First-principles data

Rb2PdH6 in No. 225, under biaxial strain of +0.5% in the (001) plane | DFT (r2SCAN) (remark: doubtful) | m_h* (harmonic average over directions) 3.962 m0
KAgCdS2 in No. 13 | OFR2 | m_h* (harmonic average over directions) 1.060 m0
In6WO12 in R-3 | DFT-PBEsol | m_h* (harmonic average over directions) 6.914 m0
MgScAlTe4 in No. 82, +1% strain along [110], no Poisson relaxation | GLLB-SC (remark: doubtful) | m_h* (harmonic average over directions) 1.033 m0
Sc2PAlO6 in No. 146 | DFT-PBEsol (remark: doubtful) | m_h* (harmonic average over directions) 2.276 m0
PbSrBiSbO6 in No. 216 | DFT-PBEsol | m_h* (harmonic average over directions) 0.643 m0
Ti2Si5C7 in No. 160, (0001) biaxial strain, ε_∥ = -2.25%, ε_⊥ = 0 | DFT (r2SCAN) | m_h* (harmonic average over directions) 0.850 m0 | E_strain 19.66 meV atom⁻¹ | average in-plane normal stress (+ tensile, − compressive) -13.07 GPa
InNbF8 in No. 38 | rev-vdW-DF2 (remark: doubtful) | m_h* (harmonic average over directions) 3.297 m0
RbKC2O2 in No. 63, under uniaxial strain of +1.5% in the [010] direction | mBJ (remark: doubtful) | m_h* (harmonic average over directions) 4.275 m0
Cu4P3Se4 in No. 2 | DFT (r2SCAN) (remark: doubtful) | m_h* (harmonic average over directions) 1.012 m0
BaTiTe3 in No. 156 | LAK | m_h* (harmonic average over directions) 0.844 m0
Mg2C in Fm-3m, -2.25% biaxial strain in the (001) plane | DFT (r2SCAN) | m_h* (harmonic average over directions) 0.691 m0 | E_strain 13.38 meV atom⁻¹ | average in-plane normal stress (+ tensile, − compressive) -7.511 GPa
K2Hf2O5 in No. 12 | TPSS (remark: doubtful) | m_h* (harmonic average over directions) 3.019 m0
ScLaSe3 in No. 11 | DFT (LDA) | m_h* (harmonic average over directions) 0.339 m0
wadsleyite (magnesium orthosilicate), under biaxial strain of +3.6% in the (001) plane | DFT-PBEsol (remark: doubtful: two programs disagree under PBEsol) | m_h* (harmonic average over directions) 2.127 m0
LaInS2 in R-3m, at 1 GPa | DFT (r2SCAN) | m_h* (harmonic average over directions) 0.377 m0
Sr3ZrTi2O9 in Cmmm, at 6 GPa | DFT (r2SCAN) | m_h* (harmonic average over directions) 1.327 m0
Mg6S4SeTe in No. 8 | BEEF-vdW (remark: doubtful) | m_h* (harmonic average over directions) 0.575 m0
yttrium titanium tantalate (YTiTaO6) in No. 163 | SOGGA11 | m_h* (harmonic average over directions) 2.240 m0 | G_VRH 64.17 GPa | E_VRH 167.1 GPa | elastic constant C11 278.5 GPa | elastic constant C12 119.8 GPa
Rb2CaMgSb2 in No. 115 | DFT-PBEsol (remark: doubtful) | m_h* (harmonic average over directions) 0.814 m0
In3GaP4 in No. 38, under biaxial strain of +1.5% in the (001) plane | DFT-PBEsol | m_h* (harmonic average over directions) 0.146 m0 | E_strain 3.125 meV atom⁻¹ | average in-plane normal stress (+ tensile, − compressive) 1.397 GPa
CdGeMg2O4 in No. 25 | r2SCAN+rVV10 (remark: doubtful: the gap is so narrow that the bands may be inverted) | m_h* (harmonic average over directions) 2.220 m0
GeSi5 in No. 13, (001) biaxial strain, ε_∥ = +3%, ε_⊥ = 0 | MS2 | m_h* (harmonic average over directions) 0.230 m0 | E_strain 24.41 meV atom⁻¹ | average in-plane normal stress (+ tensile, − compressive) 6.066 GPa
Zn6S2Te3Se in No. 1, under 4 GPa | DFT-PBEsol | m_h* (harmonic average over directions) 0.277 m0
wurtzite aluminium phosphide, under biaxial strain of -0.75% in the (0001) plane | GLLB-SC | m_h* (harmonic average over directions) 0.497 m0
BaNa2GeSSe3 in Cm, +1% biaxial strain in the (001) plane | DFT-PBEsol | m_h* (harmonic average over directions) 0.982 m0 | E_strain 0.609 meV atom⁻¹ | average in-plane normal stress (+ tensile, − compressive) 0.516 GPa
C2H6Cd in P21/c, at 2 GPa | DFT (LDA) (remark: doubtful) | m_h* (harmonic average over directions) 1.912 m0
cesium hexafluoroosmate(V) (CsOsF6) in No. 166 | rSCAN (remark: doubtful) | m_h* (harmonic average over directions) 8.096 m0
PbIn2SnO6 in No. 148, under 6 GPa | GLLB-SC (remark: doubtful) | m_h* (harmonic average over directions) 1.405 m0
BaSe in Pm-3m | WC | m_h* (harmonic average over directions) 0.322 m0
cinnabar-type HgSe in P3221, at 2 GPa | DFT (LDA) | m_h* (harmonic average over directions) 0.476 m0 [lab value: HgSe (zinc blende, F-43m) at ambient pressure: hole mass = 0.78 m_e]
neon (Ne) in No. 229, under 2 GPa | DFT (r2SCAN) (remark: doubtful) | m_h* (harmonic average over directions) 4.470 m0